Calculated properties

Within HSE06 ΔSCF on r²SCAN geometries, an In atom (with a share of the trapped electrons; neighbours O at 2.06, 2.17, 2.35 and 2.48 Å; nearest metal In at 2.73 Å; 4.89 Å from the defect) at interstitial H (charge -1; as a hydroxyl; nearest metals Zn at 2.6 Å, In at 2.7 Å, Ga at 2.8 Å, Zn at 2.8 Å and In at 2.8 Å) in non-crystalline In–Ga–Zn oxide with [In]:[Ga]:[Zn] = 5:1:6 (remark: not checked against measurements; a learned potential made the glass; it may ionize in a larger cell; metals trap two of the electrons, and in HSE06 such forms are almost never as stable as charge +1; without the cell's charged background, about 0.2 eV higher per unit of positive charge) is found to have an EB(In 3d) − ⟨EB(In 3d, defect-free film)⟩ of -0.56 eV.

Within PBEsol, randomly distributed substitutional Ti on Zr sites in cubic ZrN in Fm-3m (2.9 defects per 100 lattice sites, i.e. 6% of the Zr sublattice) is found to have a root mean square deviation (RMSD) of atomic positions from the lattice sites of 0.03 angstrom and a greatest principal strain in any simulation cell with respect to the perfect crystal of equal volume, uncertain by ≤2 points of 0.3 %.

Within r2SCAN, Os diffusing by the vacancy mechanism in orthorhombic MoN in Pnma (substituting for Mo, with an Mo vacancy partner, cell setting b < c < a) is found to have a Bader charge of Os in the lowest-energy configuration of 1.13 e, a μ(Os) in the lowest-energy state of 0 μB, a relaxation volume in the lowest-energy state of -6.0 Å³, a shortest Os-N distance in the lowest-energy state of 2.08 angstrom and a shortest Os-Mo distance in the lowest-energy state of 2.68 angstrom.

CH3OH on Ir(111) with 1.9 preadsorbed MeCp ligands per nm² (1.61 nm² of surface per periodic cell) was studied in r²SCAN+rVV10//rev-vdW-DF2 (remark: the same calculation in rev-vdW-DF2 missed its lab check on clean surfaces; the clean surface's cell may differ in width; it binds differently on the clean surface), where its adsorption energy difference from the bare surface (positive if weaker) equals 0.29 eV.

Within LAK on r²SCAN geometries, an O atom (bonded to 3 Ga; 3.03 Å from the defect) at an O vacancy holding one H (charge +1; as H on metal; the missing O was bonded to 1 In and 2 Ga; nearest metals Ga at 1.9 Å, Ga at 2.1 Å, In at 2.2 Å, Ga at 3.6 Å and Ga at 3.6 Å) in amorphous In-Ga mixed oxide with a molar In-to-Ga ratio of 1:5 (remark: such values missed their lab check; a learned potential made the glass; the sign means little, as η is near 1) is found to have a C_Q (e²qQ/h) of ¹⁷O of -4.28 MHz.

Within ωB97M-V//ωB97X-D3(BJ), the product complex for the gas-phase ligand-exchange reaction InCl3 + SiH2I2 → InCl2I + SiH2ClI (spin singlet) (remark: not checked against measurements) is found to have an enthalpy change from the free reactants at 298 K of -81.3 kJ mol⁻¹.

cubic AlN in F-43m ((111)[11-2] shear loading, all other σij = 0) was studied in HSE06 on r²SCAN geometries (remark: on a coarse k-mesh that may miss the band edges), where its energy gap Eg at the strain of maximum r2SCAN stress equals 4.23 eV.

An O interstitial defect adjacent to a Sc substitutional on Si (O_i–Sc_Si) in 4H-SiC in P63mc (4H polytype, charge -3, on the Si site with 4 C at 1.88 to 1.89 Å, atom: Sc with 1 O at 1.98 Å and 4 C at 2.15 to 2.23 Å, part of the defect) was studied in PBEsol ΔSCF on r²SCAN geometries (remark: such values missed their lab check, which had only other elements), where its Sc 2p core-level shift with respect to Sc_Si in the -1 charge state equals -0.87 eV.

Within TASK, vacant N site near the boundary between SiO2 and GaN(1-100) (4.4 Å deep in GaN, measured from interface 1, 4-fold coordinated by Ga) (remark: one site in one model; one charge is only metastable; the same calculation in HSE06 missed its lab check) is found to have a +3/+1 trap level above the GaN valence band edge of -0.06 eV and a +2/+1 trap level above the GaN valence band edge of -0.12 eV.

the reaction of the silicon oxynitride model cluster Si(NH2)2(OH)-OSiH3 with aqueous H2F3⁻ to break the Si–O bond (microsolvated by 3 extra waters, 1 mol/L etchant, associative route) was studied in ωB97M-V/SMD//B3LYP-D4 (remark: this method missed its lab check; the change with temperature is unreliable; probably overstates the barrier, as another protonated group would leave first), where its maximum Gibbs energy rise from the reactants or any minimum to a later transition state at 80 °C equals 97.3 kJ mol⁻¹ and its per-bond log10 TST rate (rate in s⁻¹) for 1 M etchant at T = 80 °C equals -1.5.

SiH3N(CH3)2* ⟶ N(CH3)2* + SiH3* on Co/Si-terminated CoSi(100) with a CH2CHCH2 areal density of 3.4 per nm² (1.17 nm² of surface per periodic cell) was studied in harmonic transition-state theory on r²SCAN+rVV10//rev-vdW-DF2 (remark: the same calculation in rev-vdW-DF2 missed its lab check on clean surfaces' barriers; the layer rearranges into a higher form than its reference, and a lower one may exist; only an estimate, as no saddle converged; the slab's lower magnetic state isn't used; may be too fast, as any rise to the separated fragments isn't counted), where its log10 of the reactive sticking probability at 300 °C, assuming no blocking by the layer equals -10.6.

Within HSE06, interstitial O near the interface of amorphous Al2O3 on amorphous InGaZnO4 (1.5 Å into the amorphous InGaZnO4 from interface 2, bonded to 1 In + 2 O at charge +2, bonded to 1 Al + 1 Ga + 1 In + 1 Zn at charge -2) (remark: one site in one model; the glass itself may hold the carrier; not converged with the cell's size; this method missed its lab check) is found to have a trap energy ET − EV for the +2/+1 transition, with respect to the a-InGaZnO4 valence band of 0.65 eV, a conduction band minimum of amorphous InGaZnO4 minus the (+2/+1) charge transition level of 1.98 eV, a trap energy ET − EV for the +2/+1 transition, with respect to the a-Al2O3 valence band of 0.53 eV and a conduction band minimum of amorphous Al2O3 minus the (+2/+1) charge transition level of 4.91 eV.

Within RPBE//r²SCAN+rVV10, the etch step (*Ge)2(*GeCl)SiCl + Cl2(g) → (*Ge)2SiCl2 + *GeCl2 (Cl2 breaking the Si-Ge dimer bond) on Si0.5Ge0.5(100)-(2×1):Cl (one Cl per dimer atom) (central Si with r(Si–Cl) = 2.04 Å and r(Si–Ge) = 2.38, 2.39, 2.46 Å before reaction, scissile bond 2.46 Å, A_cell = 1.22 nm²) (remark: not checked against measurements; one random arrangement of the alloy) is found to have an E_ads = E(surface + reactant) − E(surface) − E(reactant) of 0.11 eV and an energy of the product state with respect to the non-interacting reactants of -0.08 eV.

SiH2Cl2(ads) → SiH2Cl(ads) + Cl(ads) on NiSi2(111) (Si termination, Ni precoverage 15.6 nm⁻²) (1.15 nm² of surface per periodic cell) was studied in harmonic transition-state theory on optB88-vdW//rev-vdW-DF2 (remark: the same calculation in rev-vdW-DF2 missed its lab check on clean surfaces' barriers), where its log10 of the reverse rate constant in s⁻¹ at 300 °C, per site at unit coverages equals 9.8 and its log10 of the reactive sticking coefficient at 300 °C equals 0.0.

Cleavage on the (211) plane of CaO in Fm-3m (cut between atomic planes 0.98 Å apart, with Ca and O outermost on both sides) was studied in r²SCAN+rVV10 on r²SCAN geometries (remark: not checked against measurements), where its relaxed cleavage energy (sum over both faces, 1×1 cell) equals 4.39 J m-2, its unrelaxed work of separation (both surfaces combined) equals 6.62 J m-2 and its maximum traction under rigid separation (estimated at the r2SCAN peak-traction opening) equals 31.5 GPa.

Within r²SCAN+rVV10 with PBEsol's Born charges and ε∞, a (001) superlattice of rock-salt MgO and BeO (2 and 1 cation planes in turn, stress-free, space group Cm, pseudocubic axes a ≤ b, single domain at 0 K and fixed strain) (remark: not checked against measurements; the rock-salt cell is probably only metastable; functionals give different forms of the rock-salt cell; functionals disagree on how polar it is; r2SCAN+rVV10 misses the rise in permittivity seen in real (Be,Mg)O films) is found to have a secant permittivity along the layer normal between ±1 MV/cm of 8.84, a P_ind at 1 MV/cm along the stacking direction, stiffer sense of 0.69 μC/cm², a stored energy density at 1 MV/cm applied perpendicular to the layers, stiffer field sense of 0.34 J/cm³, a ΔP(1 MV/cm) normal to the layers, softer sense of 0.69 μC/cm² and a stored energy density at 1 MV/cm applied perpendicular to the layers, softer field sense of 0.35 J/cm³.

An O atom (bonded to 2 In and 2 Zn; 2.98 Å from the defect) at an O vacancy holding two H (charge 0; as two H on metals; the missing O was bonded to 4 Zn; nearest metals Zn at 1.9 Å, Zn at 1.9 Å, Zn at 2.3 Å, Zn at 2.4 Å and Zn at 3.1 Å) in amorphous In-Zn oxide (In:Zn = 1:5) was studied in HSE06 on r²SCAN geometries (remark: such values missed their lab check; a learned potential made the glass), where its C_Q (e²qQ/h) of ¹⁷O equals 3.07 MHz.

Within LAK on r²SCAN geometries, an O atom (bonded to 4 In; 3.29 Å from the defect) at an O vacancy holding one H (charge +1; as H on metal; the missing O was bonded to 4 In; nearest metals In at 2.2 Å, In at 2.3 Å, In at 2.3 Å, In at 2.4 Å and In at 3.6 Å) in amorphous In-Ga oxide (In:Ga = 3:1) (remark: such values missed their lab check; a learned potential made the glass) is found to have a C_Q (e²qQ/h) of ¹⁷O of -2.67 MHz.

The removal of one surface atom as GaBr3(g) on Br-substituted GaN(0001) (5.7 OH replaced per nm², top Ga initially 75% OH-capped and 25% H2O-capped) (simulation cell with a 1.05 nm² cross-section parallel to the surface) was studied in rev-vdW-DF2//r²SCAN+rVV10 (remark: not checked against measurements; a rebuilt layer, which a real surface needn't reach; an upper bound; the polar slab has an unscreened field; the starting surface has a lower form), where its energy required for removal at the least strongly held site found, any ligands being taken from the surface equals 5.19 eV.

Within harmonic transition-state theory on RPBE//rev-vdW-DF2, the reaction AlH2(Cp)* → AlH2* + (Cp)* on Al-terminated Ni2Al3(10-11) (remark: an earlier saddle may be higher; no saddle was found on the path) is found to have a log10 of the reverse rate constant in s⁻¹ at 300 °C, per site at unit coverages of 6.2 and a log10 of the reactive sticking coefficient at 300 °C of 0.0.

Within r²SCAN ΔSCF, an O atom (of a hydroxyl; neighbours Ga at 1.87 Å (which has 4 O), Ga at 1.96 Å (5 O); H at 0.986 Å; 0.99 Å from the defect) at interstitial H (charge -1; as a hydroxyl; nearest metals Ga at 2.5 Å, Ga at 2.5 Å, Ga at 2.7 Å, Ga at 2.9 Å and Ga at 3.1 Å) in amorphous Ga2O3 (remark: a learned potential made the glass; metals trap two of the electrons; without the cell's charged background, about 0.2 eV higher per unit of positive charge) is found to have an EB(O 1s) − ⟨EB(O 1s, defect-free film)⟩ of 1.47 eV.

In/La co-doped rocksalt AlN with 8.33% In and 8.33% La on the cation sites (fully relaxed, single Al40In4La4N48 SQS) was studied in r2SCAN (remark: the same calculation in HSE06 missed its lab check), where its calculated band gap Eg (counting any defect levels) equals 2.93 eV.

Within r²SCAN on r²SCAN+rVV10 geometries, an unsupported 8-cation-layer (101) slab cleaved from ferroelectric o-HfO2 (Pca21) (polar axis [001], HF-covered surfaces (1 HF/36 Å² each)) (remark: not checked against measurements; includes the effect of the field from its faces' net charge; it may have no barrier to the lower form; only metastable) is found to have a slab energy in excess of the bulk crystal and free HF at 0 K, divided by the total area of both surfaces of 0.767 J m-2 and an energy with respect to the bulk monoclinic (P21/c) phase and isolated HF at 0 K of 279.5 meV per cation.

Within r²SCAN+rVV10, the etch step Cl2(g) → Cl (on 1 As) + Cl (on 1 In) (Cl2 breaking its Cl-Cl bond) on clean InAs(110) surface (computational cell spanning 1.57 nm² in the surface plane) is found to have a zero-point energy difference, product minus isolated reactants of 0.02 eV.

Within PW6B95-D3(BJ)//ωB97X-D3(BJ), the gas-phase oxidative addition Ru(Me-amd)2(CO) + CH4 → RuH(Me-amd)2(CH3)(CO) (Me-amd: N,N'-dimethylacetamidinate) (remark: the same calculation in ωB97M-V missed its lab check on transition metals' reaction enthalpies; a species has a lower, rearranged form; the path may end in a higher isomer of the product) is found to have a ΔrH(298 K) of 90.6 kJ mol⁻¹.

Within r2SCAN, an O atom (bonded to 2 In and 1 Ga at 1.83 to 2.10 Å) in non-crystalline In–Ga–Zn oxide with [In]:[Ga]:[Zn] = 2:3:1 (non-defective cell, melt-quench realization 4) (remark: such values missed their lab check; a learned potential made the glass) is found to have a C_Q (e²qQ/h) of ¹⁷O of 5.65 MHz and an asymmetry parameter of the nuclear quadrupole interaction of 0.42.

Within r2SCAN, an O atom (bonded to 1 Ga and 3 Zn at 1.85 to 2.07 Å) in amorphous Ga-Zn mixed oxide with a molar Ga-to-Zn ratio of 1:1 (non-defective cell, melt-quench realization 8) (remark: such values missed their lab check; a learned potential made the glass) is found to have a C_Q (e²qQ/h) of ¹⁷O of 2.55 MHz and an asymmetry parameter of the nuclear quadrupole interaction of 0.39.

Ni(CH3NC(CH3)NCH2)(Me-amd) adsorbed on Al-terminated NiAl(100) (Me-amd: N,N'-dimethylacetamidinate) was studied in rev-vdW-DF2 (remark: some starts fell apart, so it may be short-lived), where its longest nickel-nitrogen bond length in the adsorbate equals 2.19 angstrom.

An In atom (bonded to 5 O at 2.10 to 2.20 Å) in amorphous InGaZnO4 (cooled at 3 K/ps) (defect-free, quenched sample 6) was studied in HSE06 on r²SCAN geometries (remark: such values missed their lab check, which had only other elements; a learned potential made the glass), where its C_Q(¹¹⁵In) equals 171 MHz.

Within r2SCAN, an O atom (bonded to 1 In and 3 Zn; 3.40 Å from the defect) at an O vacancy with one H 2.6 Å away (charge -1; as H on metal; the missing O was bonded to 2 In and 1 Zn; the metals nearest to the vacant site are Zn at 1.7 Å, In at 1.7 Å, In at 1.9 Å, In at 3.2 Å and Zn at 3.7 Å) in amorphous In-Zn mixed oxide with a molar In-to-Zn ratio of 1:2 (remark: such values missed their lab check; a learned potential made the glass; metals trap two of the electrons, and in HSE06 such forms are almost never as stable as charge +1; the sign means little, as η is near 1) is found to have a C_Q (e²qQ/h) of ¹⁷O of 2.59 MHz and an asymmetry parameter of the nuclear quadrupole interaction of 0.96.

interfacial Al in the Mo(110)/N-TaN(0001) coincidence interface (N-terminated TaN, WC structure type) (substitution at the most open Mo site, coverage one solute per 1.05 nm², 15 and 14 surface cells matched, relative rotation 0.4°, TaN strained 1.4% and -0.7%) was studied in r2SCAN (remark: not checked against measurements; an idealized interface, with no sites tried inside the TaN), where its impurity segregation energy with respect to the substitutional position in bulk Mo (negative = attractive) equals 0.00 eV.

BaTiO3 (perovskite, 8 f.u. cell, 2 Ca in place of Ba, 2 Hf in place of Ti) (single SQS, zero stress, Cm, pseudocubic a ≤ b ≤ c, monodomain, 0 K, clamped) was studied in r²SCAN+rVV10 with PBEsol's Born charges and ε∞ (remark: this method missed its lab check; functionals disagree over twofold along one direction; the cell is polar, so this may be a frozen ferroelectric's response), where its average static dielectric constant equals 48.7, its total (electronic + ionic) dielectric constant along a equals 59.7, its b-axis static k value equals 59.7 and its static dielectric constant along c equals 26.5.